SrSeO3 (space group P21/m), interstitial Li, in the growth that favours it most
functional: r2SCAN with HSE06 band edges
remark: further charges may be stable
ΔHf (EF = E_VBM + Eg/2): 0.71 eV

sodium magnesium fluoride(0 1 0) surface (space group Pnma, no. 62), outermost layer F, subsurface Mg, from the bulk band edges
functional: r2SCAN meta-GGA
conduction band minimum below the vacuum level: 0.57 eV